DFT results

bare Si(001)-2×1 surface, neutral C atom on Si's site, lateral cell area of 2.36 nm²; HSE06-D3(BJ)//r2SCAN+rVV10 (remark: r2SCAN+rVV10 missed its lab check); second-layer (first subsurface layer) segregation energy, referenced to the ninth layer, negative if favourable: -0.18 eV
a-Al2O3 on a-InGaZnO4, O atom (bonded to 1 H at 1.00 Å and 2 Ga at 1.80 to 2.00 Å; bonded to the added H; 2.4 Å into the amorphous InGaZnO4 from the interface) at an O vacancy with added 2 H (charge +4; 1.9 Å into the amorphous InGaZnO4 from the interface) in a stack; HSE06 ΔSCF (remark: atoms' shifts narrowly missed their lab check; one small model of the interface; includes a wider rearrangement of the stack; atoms move off their sites; the passivant doesn't stay bonded at the defect); O 1s core-level shift with respect to the mean binding energy in the interior of a-InGaZnO4 without the defect: 2.74 eV
reaction Al(MeCp)I2* → AlI2* + (MeCp)* on Al-terminated D023-ZrAl3(110); harmonic transition-state theory on r2SCAN+rVV10//rev-vdW-DF2 (remark: the same calculation in rev-vdW-DF2 missed its lab check on barriers); base-10 logarithm of the forward reaction rate constant in s⁻¹ at 200 °C: 10.8; base-10 logarithm of the forward reaction rate constant in s⁻¹ at 300 °C: 11.2; base-10 logarithm of the forward reaction rate constant in s⁻¹ at 400 °C: 11.4; log10(k_rev/s⁻¹) at 300 °C, per site at unit coverages: 9.1; common logarithm of the reaction probability per molecule striking the surface from the gas at 300 °C: 0.0
amorphous In-Ga-O with In:Ga = 1:2, O atom (bonded to 3 Ga; 3.31 Å from the defect) at interstitial H (charge -1; as H on metal; nearest metals Ga at 1.5 Å, In at 2.7 Å, Ga at 2.8 Å, Ga at 3.5 Å and Ga at 3.6 Å); HSE06 on r2SCAN geometries (remark: such values missed their lab check; a learned potential made the glass; usually not the lowest form at this charge; includes a lasting rearrangement of the glass); ¹⁷O C_Q: 5.13 MHz
N diffusion along the coincidence interface of Mo(110) with N-terminated wurtzite AlN(000-1), matched at 6:5 surface cells, rotated by 19.5°, AlN strained by 1.4% and -0.6%; GGA-PBEsol (remark: the same calculation in r2SCAN missed its lab check; an idealized interface); solute segregation energy from the preferred site in bulk molybdenum (negative for binding): -1.42 eV
non-crystalline InGaZnO4, O atom (neighbours In at 2.05 Å (which has 5 O), In at 2.10 Å (5 O), In at 2.15 Å (5 O)), defect-free, melt-quenched sample 4, broadened by 1 eV, energy scale aligned to the experimental peak of ZnO; r2SCAN with a full core hole (remark: such values missed their lab check; a learned potential made the glass); energy of the 5th of 5 peaks in the oxygen K-edge X-ray absorption spectrum: 543.8 eV
zinc-blende-type GaN alloyed with Sr and Sn at cation fractions of 16.7% and 16.7%, respectively, relaxed lattice parameters and positions (zero stress), one Ga32Sr8Sn8N48 SQS, no configurational averaging; r2SCAN+rVV10; average effective coordination number of Ga: 3.9; average bond distance of Ga to its bonded neighbors: 1.964 Å; average effective coordination number of Sn: 4.0; average bond distance of Sn to its bonded neighbors: 2.083 Å; average effective coordination number of Sr: 4.0; average bond distance of Sr to its bonded neighbors: 2.413 Å
baddeleyite (zirconia), C on the O site (C_{O}), oxygen site having 3 zirconium neighbours, mean distance 2.09 Å, excess of spin-up over spin-down worth 1 μB at charge +5 and 0 μB at charge +4, charge +5 relaxed to a metastable form; HISS (remark: it has rearranged away from the named sites; one charge is never the lowest (negative U); one vibration describes it poorly; the host also self-traps holes; such barriers missed their lab check, and real ones can be far lower); classical thermal barrier for hole capture from the 1D configuration-coordinate model, starting charge state +4: 0.07 eV; Marcus-theory energy barrier to hole capture, initial charge +4: 0.00 eV
loss of one H atom from adsorbed CH3CH2I to the Ru(0001) surface, leaving CH3CHI* and H*, at a CH3 precoverage of 5.9 per nm², lateral cell area: 1.02 nm²; r2SCAN+rVV10//rev-vdW-DF2 (remark: the same calculation in rev-vdW-DF2 missed its lab check on clean surfaces' barriers; the barrier may be too high, as the path starts above the reactants' lowest state; any barrier to entering the layer is left out); apparent activation energy relative to the gas-phase reactant: -0.07 eV
gaseous Fe(cod)⁻, quartet, anion of: (1,5-cyclooctadiene)iron; ωB97X-D3(BJ) (remark: a ground state's spin is unsure; more diffuse functions might bind the anion more); smallest iron–carbon internuclear separation (central atom to ligand): 2.067 Å; longest Fe–C distance from the central atom to a ligand: 2.079 Å
gas-phase addition of Si2H6 to Nb((CH3)3CN)(N(CH3)2)3 to give Nb(SiH3NC(CH3)3)(N(CH3)2)3(SiH3) (with Si2H6 as the second reactant); PBE0-D3(BJ)//ωB97X-D3(BJ) (remark: not checked against measurements); enthalpy change of the reaction at 298 K: -3.9 kJ mol⁻¹
alpha-gallium nitride, Zn on the Ga site neighboring Zn on the Ga site (Zn_{Ga}–Zn_{Ga}), charge -1, spin 1/2, about Cs symmetry, nucleus: Ga with 4 N at 1.92 to 1.96 Å, 3.69 Å from the atom with the most spin, mean of 2 alike; DD-PBE0 on HSE06 geometries; ⁶⁹Ga nuclear quadrupole coupling eQV_zz/h: -8.76 MHz; spin density integrated over the atom's Voronoi cell: -0.002 electrons